amorphous oxide with a metal composition of In:Ga:Zn = 1:3:6, In atom (bonded to 5 O; 3.19 Å from the defect) at interstitial H (charge -1; as a hydroxyl; nearest metals Zn at 2.6 Å, Zn at 2.7 Å, Zn at 2.9 Å, Ga at 3.0 Å and In at 3.2 Å) | r²SCAN (remark: such values missed their lab check, which had only other elements; a learned potential made the glass; it may ionize in a larger cell; metals trap two of the electrons, and in HSE06 such forms are almost never as stable as charge +1; the sign means little, as η is near 1) | ¹¹⁵In nuclear quadrupole coupling constant (C_Q): 122 MHz | η_Q: 0.93
amorphous indium gallium oxide with an atomic In:Ga ratio of 2:1, In atom (bonded to 5 O; to 6 O without the defect; 3.58 Å from the defect) at an O vacancy (charge 0; the missing O was bonded to 2 In and 1 Ga; nearest metals In at 1.7 Å, In at 1.9 Å, Ga at 2.0 Å, In at 3.6 Å and In at 3.8 Å) | HSE06 on r2SCAN geometries (remark: such values missed their lab check, which had only other elements; a learned potential made the glass) | ¹¹⁵In nuclear quadrupole coupling constant (C_Q): 380 MHz
amorphous indium gallium oxide with an atomic In:Ga ratio of 1:1, In atom (with a share of the trapped electrons; neighbours O at 2.13, 2.19 and 2.28 Å; nearest metal Ga at 3.42 Å; 2.4 Å from the defect) at interstitial H (charge -1; as a hydroxyl; nearest metals In at 2.4 Å, Ga at 2.4 Å, Ga at 2.5 Å, Ga at 2.8 Å and Ga at 3.1 Å) | HSE06 on r2SCAN geometries (remark: such values missed their lab check, which had only other elements; a learned potential made the glass; it may ionize in a larger cell; metals trap two of the electrons, and in HSE06 such forms are almost never as stable as charge +1) | ¹¹⁵In nuclear quadrupole coupling constant (C_Q): -316 MHz | η_Q: 0.21
amorphous oxide with a metal composition of In:Ga:Zn = 4:1:1, In atom (bonded to 6 O; 3.59 Å from the defect) at an O vacancy (charge 0; the missing O was bonded to 3 In and 1 Zn; nearest metals In at 1.9 Å, In at 2.2 Å, Zn at 2.5 Å, In at 2.6 Å and Ga at 3.2 Å) | HSE06 on r2SCAN geometries (remark: such values missed their lab check, which had only other elements; a learned potential made the glass) | ¹¹⁵In nuclear quadrupole coupling constant (C_Q): 262 MHz
amorphous oxide with a metal composition of In:Ga:Zn = 2:3:1, In atom (bonded to 5 O; 2.76 Å from the defect) at an O vacancy with one H 2.5 Å away (charge -1; as H on metal; the missing O was bonded to 2 In, 1 Ga and 1 Zn; the metals nearest to the vacant site are In at 1.6 Å, Ga at 1.7 Å, Zn at 2.3 Å, In at 2.6 Å and In at 3.5 Å) | LAK on r2SCAN geometries (remark: such values missed their lab check, which had only other elements; a learned potential made the glass; metals trap two of the electrons, and in HSE06 such forms are almost never as stable as charge +1) | ¹¹⁵In nuclear quadrupole coupling constant (C_Q): 269 MHz
amorphous indium zinc oxide with an atomic In:Zn ratio of 1:1, In atom (bonded to 5 O at 2.14 to 2.24 Å), non-defective cell, melt-quench realization 7 | r2SCAN with semicore states (remark: such values missed their lab check, which had only other elements; a learned potential made the glass) | ¹¹⁵In nuclear quadrupole coupling constant (C_Q): 269 MHz
amorphous indium zinc oxide with an atomic In:Zn ratio of 5:1, In atom (bonded to 6 O; 3.77 Å from the defect) (the lower in coupling of 2 such) at an O vacancy holding two H (charge 0; as two H on metals; the missing O was bonded to 2 In and 1 Zn; nearest metals Zn at 2.0 Å, In at 2.2 Å, In at 2.5 Å, Zn at 2.7 Å and In at 3.5 Å) | r²SCAN (remark: such values missed their lab check, which had only other elements; a learned potential made the glass; includes a lasting rearrangement of the glass) | ¹¹⁵In nuclear quadrupole coupling constant (C_Q): -241 MHz | η_Q: 0.20
amorphous oxide with a metal composition of In:Ga:Zn = 3:1:2, In atom (neighbours O at 2.08, 2.17, 2.18, 2.24 and 2.26 Å; H at 1.96 Å; nearest metal In at 3.16 Å; 1.96 Å from the defect) at an O vacancy holding two H (charge +2; as one H on metal and a hydroxyl; the missing O was bonded to 4 In; nearest metals In at 2.1 Å, In at 2.3 Å, In at 2.3 Å, In at 2.6 Å and Ga at 3.5 Å) | LAK on r2SCAN geometries (remark: such values missed their lab check, which had only other elements; a learned potential made the glass) | ¹¹⁵In nuclear quadrupole coupling constant (C_Q): 209 MHz | η_Q: 0.41
amorphous oxide with a metal composition of In:Ga:Zn = 3:1:1, In atom (bonded to 5 O; 3.54 Å from the defect) at an O vacancy (charge +2; the missing O was bonded to 3 In; nearest metals In at 2.2 Å, In at 2.5 Å, In at 3.1 Å, Ga at 3.5 Å and In at 3.5 Å) | LAK on r2SCAN geometries (remark: such values missed their lab check, which had only other elements; a learned potential made the glass) | ¹¹⁵In nuclear quadrupole coupling constant (C_Q): -182 MHz
amorphous oxide with a metal composition of In:Ga:Zn = 2:1:2, In atom (bonded to 5 O; 3.63 Å from the defect) at interstitial H (charge -1; as a hydroxyl; nearest metals In at 2.6 Å, Zn at 2.6 Å, Zn at 2.6 Å, In at 2.7 Å and In at 2.8 Å) | LAK on r2SCAN geometries (remark: such values missed their lab check, which had only other elements; a learned potential made the glass; it may ionize in a larger cell; metals trap two of the electrons, and in HSE06 such forms are almost never as stable as charge +1) | ¹¹⁵In nuclear quadrupole coupling constant (C_Q): 171 MHz
amorphous In₂O₃ (a-In₂O₃), In atom (bonded to 5 O at 2.07 to 2.28 Å), non-defective cell, melt-quench realization 6 | r2SCAN with semicore states (remark: such values missed their lab check, which had only other elements; a learned potential made the glass) | ¹¹⁵In nuclear quadrupole coupling constant (C_Q): -212 MHz
amorphous oxide with a metal composition of In:Ga:Zn = 2:1:3, In atom (bonded to 5 O; to 6 O without the defect; 2.32 Å from the defect) at an O vacancy (charge +2; the missing O was bonded to 2 In and 2 Zn; nearest metals Zn at 2.1 Å, In at 2.3 Å, In at 2.3 Å, Zn at 2.4 Å and Zn at 3.5 Å) | LAK on r2SCAN geometries (remark: such values missed their lab check, which had only other elements; a learned potential made the glass) | ¹¹⁵In nuclear quadrupole coupling constant (C_Q): 276 MHz
amorphous oxide with a metal composition of In:Ga:Zn = 1:4:1, In atom (bonded to 5 O at 2.06 to 2.26 Å), non-defective cell, melt-quench realization 5 | LAK on r2SCAN geometries (remark: such values missed their lab check, which had only other elements; a learned potential made the glass) | ¹¹⁵In nuclear quadrupole coupling constant (C_Q): 313 MHz
amorphous indium gallium oxide with an atomic In:Ga ratio of 3:1, In atom (bonded to 6 O at 2.06 to 2.47 Å), non-defective cell, melt-quench realization 7 | LAK on r2SCAN geometries (remark: such values missed their lab check, which had only other elements; a learned potential made the glass) | ¹¹⁵In nuclear quadrupole coupling constant (C_Q): 327 MHz
amorphous oxide with a metal composition of In:Ga:Zn = 10:1:1, In atom (bonded to 5 O; 3.87 Å from the defect) at an O vacancy (charge +2; the missing O was bonded to 2 In and 1 Zn; nearest metals In at 2.4 Å, Zn at 2.5 Å, In at 2.6 Å, In at 3.3 Å and In at 3.6 Å) | HSE06 on r2SCAN geometries (remark: such values missed their lab check, which had only other elements; a learned potential made the glass; the structure isn't a minimum in HSE06; includes a lasting rearrangement of the glass) | ¹¹⁵In nuclear quadrupole coupling constant (C_Q): 291 MHz
amorphous oxide with a metal composition of In:Ga:Zn = 5:1:6, In atom (neighbours O at 1.99, 2.09, 2.12 and 2.49 Å; H at 1.77 Å; nearest metal Zn at 2.94 Å; 1.77 Å from the defect) at an O vacancy holding one H (charge +1; as H on metal; the missing O was bonded to 2 In and 2 Zn; nearest metals In at 1.8 Å, In at 2.1 Å, Zn at 2.4 Å, Zn at 2.7 Å and Zn at 2.9 Å) | LAK on r2SCAN geometries (remark: such values missed their lab check, which had only other elements; a learned potential made the glass; includes a lasting rearrangement of the glass; the sign means little, as η is near 1) | ¹¹⁵In nuclear quadrupole coupling constant (C_Q): -331 MHz | η_Q: 0.88